Calculated properties

At the r2SCAN+rVV10//rev-vdW-DF2 level, RhCl3 adsorbed on Si-terminated MnP-type RhSi(011) (axes b < a < c) precovered with 7.6 CH3 per nm² (surface cell area 1.58 nm²) (remark: the same calculation in rev-vdW-DF2 missed its lab check on clean surfaces; the layer rearranges into a higher form than its reference, and a lower one may exist; an adsorbed state may be short-lived; it may split as it lands; the search may have missed a lower arrangement of the layer) shows an adsorption energy relative to that on the clean surface (positive = destabilized) of 2.29 eV.